Simulation summary

crystal	symmetry	case	theory	remark	result
C2TaTi	R-3m, no. 166	-	rev-vdW-DF2	-	DOS within ~0.2 eV of E_F 0.302 states/eV per atom
NbSnS2Se2	P2/m	-0.8% biaxial strain in the (100) plane	PBE+D3(BJ)	-	DOS within ~0.2 eV of E_F 0.455 states/eV per atom; average in-plane stress (tensile positive) -1.047 GPa
germanium carbide	P-6m2, no. 187	-	DFT (r2SCAN)	doubtful: it includes the strain energy of another functional's geometry	E_form 1.64 eV/atom
AgN4Sc2Si	P-6m2, no. 187	-	PET-MAD-S 1.6 (machine-learned potential)	-	lowest zone-center optical phonon frequency (negative if imaginary) 98.12 cm-1
HfO9Pb3Ti2	Cmmm, no. 65	at p = 2 GPa	DFT (r2SCAN)	-	cell parameter a 5.635 Å; cell parameter along the b axis 16.89 Å; c 4.006 Å; crystallographic density D_x 9.054 g/cm3; average distance from each atom to its closest neighbor 2.094 Å; smallest first-neighbour distance of titanium 1.911 Å
AlInP2	P3m1, no. 156	-	PET-MAD-S 1.6 (machine-learned potential)	-	average volume per atom 23.0 Å³/atom
HgS2	Pa-3	-	DFT (PBEsol)	doubtful: the cell is unstable against strain in DFT	compression modulus 81 GPa
perovskite sodium magnesium trifluoride	Pnma, no. 62	uniaxial strain ε = +1.5% along [100]	DFT (PBEsol)	-	energy relative to the unstrained structure 0.696 meV per atom; tension-positive uniaxial stress 1.661 GPa